Computed values

BaAsS3 [P21/c], at 300 K | r2SCAN+rVV10 | phonon frequency at 50% of cumulative κ_lat (grain size 100 nm) 31 cm-1 | phonon frequency at 90% of cumulative κ_lat (grain size 100 nm) 74 cm-1
orthorhombic Nd2SiO4Se [No. 57] | r2SCAN | rms displacement of O along the a axis at 298 K 0.076 Å | √⟨u_b²⟩ of O at 298 K 0.079 Å | r.m.s. amplitude of thermal vibration of O along the c-axis at T = 298 K 0.078 Å | rms displacement of Se along the a axis at 298 K 0.089 Å | √⟨u_b²⟩ of Se at 298 K 0.105 Å | r.m.s. amplitude of thermal vibration of Se along the c-axis at T = 298 K 0.089 Å
Se2S [C2] | r2SCAN+rVV10 and r2SCAN (remark: signs depend on the cell's orientation) | piezoelectric constant d14 -43.6 pC/N | piezoelectric constant d16 141 pC/N | piezoelectric constant d21 49.5 pC/N | piezoelectric constant d22 -31.1 pC/N | piezoelectric constant d23 -3.0 pC/N | piezoelectric constant d25 35.9 pC/N
Y4AgBiS8 [R3m], holes | r2SCAN + SOC | absolute Seebeck coefficient S(T = 900 K) at doping level N = 1e+18 cm⁻³ 693 uV/K | absolute Seebeck coefficient S(T = 900 K) at doping level N = 1e+19 cm⁻³ 494 uV/K | absolute Seebeck coefficient S(T = 900 K) at doping level N = 1e+20 cm⁻³ 297 uV/K | absolute Seebeck coefficient S(T = 900 K) at doping level N = 1e+21 cm⁻³ 108 uV/K
InCrO3 [R-3] | r2SCAN+U | vibrational Helmholtz energy A_vib at 50 K 70 meV/atom | vibrational Helmholtz energy A_vib at 100 K 68 meV/atom | vibrational Helmholtz energy A_vib at 200 K 61 meV/atom | vibrational Helmholtz energy A_vib at 298 K 47 meV/atom | vibrational Helmholtz energy A_vib at 600 K -31 meV/atom | vibrational Helmholtz energy A_vib at 1000 K -191 meV/atom
hexagonal K3ZrIr2O9 [No. 194], at 600 K | r2SCAN | a-axis κph within one 100 nm crystallite 1.6 W/(m K) | intragranular κ_lat along the b axis (grain size 100 nm) 1.6 W/(m K) | κL ∥ c (within one 100 nm grain) 2.0 W/(m K)
ScAl7N8 [Cm] | r2SCAN | elastic constant C11 312 GPa | elastic constant C12 123 GPa | elastic constant C13 121 GPa | elastic constant C22 358 GPa | elastic constant C23 139 GPa | elastic constant C33 364 GPa
triclinic Ni8GeSi7 [No. 2] | r2SCAN | mean onsite force constant of the nickel atoms 172 N/m | mean onsite force constant of the germanium atoms 177 N/m | mean onsite force constant of the silicon atoms 169 N/m
BaLa2S4 [I-42d] | r2SCAN+rVV10 and r2SCAN | band center of the strongest IR absorption 151 cm-1 | integrated intensity of the strongest infrared absorption band 1205 km/mol | sum of IR intensities 3602 km/mol | maximum polar-mode LO frequency ωLO 304 cm-1
titanite-type CaAlTaO5, p-type conduction | HSE06 + SOC | (S²σ/τ)_max at room temperature 12 ×10¹⁰ W/(m K² s) | (S²σ/τ)_max at T = 600 K 22 ×10¹⁰ W/(m K² s) | (S²σ/τ)_max at T = 900 K 28 ×10¹⁰ W/(m K² s)
tetragonal Ca2CuO2Br2 [No. 139], at 300 K | r2SCAN+rVV10 | cubic anharmonicity of the forces at classical thermal amplitudes as a percentage of the harmonic term 17 | percent of heat-carrying phonon scattering due to four-phonon processes 8 | percentage of κ_lat carried by phonon coherences 6
LuTaO4 [I41/a] | r2SCAN (remark: has imaginary modes) | maximum imaginary frequency in the phonon spectrum (given as negative) -26 cm-1 | ω_max 838 cm-1
tetragonal YTeF [No. 129] | r2SCAN+rVV10 | r.m.s. amplitude of thermal vibration of Y along the c-axis at T = 298 K 0.102 Å | 298 K rms displacement ⟨u_⊥c²⟩^(1/2) of yttrium atoms 0.079 Å | r.m.s. amplitude of thermal vibration of Te along the c-axis at T = 298 K 0.097 Å | 298 K rms displacement ⟨u_⊥c²⟩^(1/2) of tellurium atoms 0.078 Å | r.m.s. amplitude of thermal vibration of F along the c-axis at T = 298 K 0.100 Å | 298 K rms displacement ⟨u_⊥c²⟩^(1/2) of fluorine atoms 0.112 Å
CsYCdSe3 [Cmcm], electrons | r2SCAN + SOC | absolute Seebeck coefficient S(T = 600 K) at doping level N = 1e+18 cm⁻³ -607 uV/K | absolute Seebeck coefficient S(T = 600 K) at doping level N = 1e+19 cm⁻³ -410 uV/K | absolute Seebeck coefficient S(T = 600 K) at doping level N = 1e+20 cm⁻³ -224 uV/K | absolute Seebeck coefficient S(T = 600 K) at doping level N = 1e+21 cm⁻³ -92 uV/K
tetragonal CrSnAsO6 [No. 102] | r2SCAN+U and HSE06 (remark: signs depend on the cell's orientation) | piezoelectric constant d15 0.0 pC/N | piezoelectric constant d31 -0.2 pC/N | piezoelectric constant d33 0.2 pC/N
monoclinic Sr2Nb2O7 [No. 12], n-type conduction | HSE06 + SOC | absolute Seebeck coefficient S(T = 900 K) at doping level N = 1e+18 cm⁻³ -785 uV/K | absolute Seebeck coefficient S(T = 900 K) at doping level N = 1e+19 cm⁻³ -586 uV/K | absolute Seebeck coefficient S(T = 900 K) at doping level N = 1e+20 cm⁻³ -388 uV/K | absolute Seebeck coefficient S(T = 900 K) at doping level N = 1e+21 cm⁻³ -185 uV/K